Simulation summary

Task: estimate the r²SCAN result for the (110) face of cubic Ni (nickel) (space group Fm-3m) (a half layer of Ni termination above Ni).
Answer: moment within spheres of topmost atoms (Ni) 0.84 μB

Q: What does r²SCAN give for a self-trapped hole (STH) in tetragonal CaCuN (calcium copper nitride) (space group P42/mmc) (remark: no self-trapped carrier was found)?
A: The trapping energy is 0.00 eV.

Task: estimate the r²SCAN+rVV10 result for a disordered solid solution of AgxCu1−xInSe2 (x = 0.375) (space group I-42d).
Answer: mean nearest neighbour distances (Ag–Se) 2.62 Å and mean nearest neighbour distances (Cu–Se) 2.42 Å

Task: estimate the r²SCAN result for the (102) face of kesterite Cu2BeSnSe4 (a half layer of Se termination above 2 Se).
Answer: work function 5.4 eV

Task: estimate the r²SCAN result for N on O's site next to Y on Hf's site in HfSiO4 (space group I41/amd).
Answer: lowest energy found relative to the nearest pair (charge -2, 4.04 Å apart) -0.45 eV, lowest energy found relative to the nearest pair (charge -2, 4.24 Å apart) -0.39 eV, lowest energy found relative to the nearest pair (charge -2, 4.35 Å apart) -0.45 eV, lowest energy found relative to the nearest pair (charge -2, 4.53 Å apart) -0.31 eV and lowest energy found relative to the nearest pair (charge -2, 4.89 Å apart) -0.40 eV

Q: What does HSE06 give for V_Cu in hexagonal CaCuP (calcium copper phosphide) (space group P63/mmc)?
A: The transition level above valence band (0/-1) is 0.01 eV and the transition level below conduction band (0/-1) is 0.40 eV.

Task: estimate the HSE06 result for the (101) face of trirutile magnesium antimonate (a half layer of O termination above a half layer of Mg, a half layer of O and O, from the bulk band edges).
Answer: electron affinity 5.4 eV

Task: estimate the HSE06 result for N_Se–Mo_W in 2H-tungsten diselenide.
Answer: binding energy (positive if they attract) (Mo_W(0) + N_Se(0) → Mo_W–N_Se(0)) -0.10 eV and binding energy (positive if they attract) (Mo_W(0) + N_Se(-1) → Mo_W–N_Se(-1)) -0.12 eV

Task: estimate the r²SCAN with HSE06 band edges result for V_W in hexagonal La3CoWO6S3 (space group P63/m).
Answer: emission width at 300 K (electron capture at charge -5) 0.34 eV

Task: estimate the r²SCAN with HSE06 band edges result for Cl_O in zinc silicate-III (space group Pnma) (Wyckoff position 8d at (0.16, 0.55, 0.8)).
Answer: transition level above valence band (+1/0) 4.58 eV and transition level below conduction band (+1/0) 0.12 eV

Task: estimate the r²SCAN result for a disordered solid solution of Zr1−xMgx (x = 0.75) (space group P63/mmc).
Answer: mixing energy 60.3 meV/atom, interaction parameter 0.322 eV per shared site, density 3.02 g/cm³ and volume above Vegard's law -1.2 %

Task: estimate the r²SCAN with HSE06 band edges result for N_Se in tetragonal ordered BeTe0.75Se0.25 (space group P-4m2).
Answer: transition level above valence band (0/-1) 0.10 eV and transition level below conduction band (0/-1) 2.53 eV

Q: What does r²SCAN+rVV10 give for monoclinic MnCrS4 (manganese chromium sulfide) (space group P2/m)?
A: The exfoliation energy is 21.9 meV/Å², the exfoliation energy is 71 meV/atom, the exfoliation energy from a better stacking is 25.9 meV/Å², the layer states at Fermi level is 0.38 per eV per atom and the layer work function is 6.36 eV.

Task: estimate the DD-RSH-CAM result for La_Ca in hexagonal CaZnOS (calcium zinc oxysulfide) (space group P63mc).
Answer: transition level above valence band (+1/-1) 4.81 eV and transition level below conduction band (+1/-1) 0.16 eV

Task: estimate the r²SCAN result for the (010) surface of TaNbO5 (space group Cc) (ending in 2 O over O, from the bulk band edges).
Answer: ionization energy 7.7 eV

Q: What does HSE06 give for W_V in monoclinic Sr2VN3 (strontium vanadium nitride) (space group C2/c) (remark: further charges may be stable)?
A: The transition level above valence band (+1/0) is 2.36 eV and the transition level below conduction band (+1/0) is 0.17 eV.

Q: What does r²SCAN+rVV10 with HSE06 band edges give for V_At in monoclinic Cs2ZnAt4 (space group P21/m) (Wyckoff 4f, x = 0.45, y = 0.51, z = 0.71)?
A: The unpaired electrons (charge +1) is 0.00, the unpaired electrons (charge 0) is 1 and the unpaired electrons (charge -1) is 0.00.

Q: What does HSE06 give for Mg_Ga in InGaO3 II?
A: The transition level above valence band (+1/0) is 0.69 eV, the transition level below conduction band (+1/0) is 2.59 eV, the transition level above valence band (0/-1) is 0.88 eV and the transition level below conduction band (0/-1) is 2.40 eV.

Q: What does r²SCAN give for the (0001) surface of GaAl7O12 (space group R-3) (ending in GaAl3 over 12 O, from the bulk band edges)?
A: The ionization energy is 6.8 eV.

Task: estimate the r²SCAN+U result for the (010) face of orthorhombic AlMoO4 (aluminum molybdenum oxide) (space group Cmmm) (O termination above AlMoO2, from the bulk band edges).
Answer: ionization energy 6.8 eV

Task: estimate the r²SCAN with HSE06 band edges result for V_S in trigonal SrMg2S3 (strontium magnesium sulfide) (space group P-3m1) (Wyckoff position 1b at (0, 0, 0.5)) (remark: further charges may be stable).
Answer: emission width at 300 K (hole capture at charge +1) 0.50 eV

Task: estimate the r²SCAN with HSE06 band edges result for F_O in trigonal InSiO3 (space group P-31m).
Answer: transition level above valence band (+1/0) 3.25 eV and transition level below conduction band (+1/0) 1.10 eV

Task: estimate the r²SCAN result for the (10-11) surface of Ca10Pt7Si3 (space group P63/mcm) (ending in half a plane of Pt over Si, Ca, CaPt, Ca, Ca, Ca, Pt, PtSi, Pt, Ca, Ca, Ca, CaPt, Ca, Si, 2 Pt and Si).
Answer: outer atoms move out from slab middle (Pt) -0.42 Å

Task: estimate the r²SCAN with HSE06 band edges result for H_i in rhombohedral CdGaAsS (space group R3m) (under the most favorable growth conditions for the defect).
Answer: formation energy with Fermi level in mid gap 1.49 eV

Task: estimate the r²SCAN result for the (100) face of orthorhombic Ga2SnO4 (gallium tin oxide) (space group Ama2) (SnO termination above O, from the bulk band edges).
Answer: electron affinity 3.0 eV

Task: estimate the r²SCAN with HSE06 band edges result for interstitial Lu in SrLu2O4 (space group Pnma) (remark: further charges may be stable).
Answer: unpaired electrons (charge +3) 0.00, unpaired electrons (charge +1) 0.00 and unpaired electrons (charge 0) 1

Task: estimate the HSE06 result for Se_Sn in monoclinic Al4SnSe7 (aluminum tin selenide) (space group Pc) (remark: further charges may be stable).
Answer: transition level above valence band (+2/+1) 0.38 eV, transition level below conduction band (+2/+1) 2.83 eV, transition level above valence band (+1/0) 0.61 eV, transition level below conduction band (+1/0) 2.60 eV, transition level above valence band (0/-2) 1.51 eV and transition level below conduction band (0/-2) 1.70 eV

Q: What does HSE06 give for the (10-1) face of monoclinic SrLa2RhO6 (strontium lanthanum rhodium oxide) (space group P21/c) (O termination above O, O and La, from the bulk band edges)?
A: The electron affinity is 3.1 eV.

Q: What does r²SCAN give for the (110) face of tetragonal Nb2RuPtSn2 intermetallic (space group I-42d) (Nb2RuPtSn2 termination above Nb2RuPtSn2)?
A: The outer atoms move out from slab middle (Nb) is -0.15 Å, the outer atoms move out from slab middle (Sn) is 0.22 Å, the outer atoms move out from slab middle (Pt) is -0.14 Å and the outer atoms move out from slab middle (Ru) is -0.14 Å.

Q: What does r²SCAN give for the (010) face of orthorhombic strontium plumbate (a half layer of O termination above Pb, from the bulk band edges)?
A: The ionization energy is 5.8 eV.

Q: What does r²SCAN give for neutral V_Se in tetragonal Al4C2SeS (space group I-4) (in the selenium-rich limit)?
A: The formation energy is 4.1 eV.

Q: What does HSE06 give for F_i–Y_Ca in fluorite calcium fluoride (remark: the host may rearrange around Y_Ca–F_i(-2))?
A: The net spin moment (charge -2) is 0 μB.